First-principles data

Within transition-state theory on rev-vdW-DF2//r2SCAN+rVV10 (no better than guessing on published processes), the initial uptake of Mo(CO)6 after the inhibitor bis(dimethylamino)dimethylsilane (100 Pa; a layer with a one-molecule gap in each cell wherever it stays) on bare W(110) vs. amorphous Si3N4 (4.3 nm⁻² NH2, 4.3 nm⁻² NH) (at 10 Pa precursor) (remark: this method missed its lab check on sticking probabilities; first steps on ideal surfaces, not a film's selectivity; one patch of a glass that a learned potential made; the slab has a lower form; this approach missed its lab check on selectivity; uptake on W(110) may be too high) is found to have a log10(R_W(110)/R_Si3N4) for uptake at 150 °C of 13.2, a log10(R_W(110)/R_Si3N4) for uptake at 250 °C of 11.5 and a log10(R_W(110)/R_Si3N4) for uptake at 350 °C of 10.3.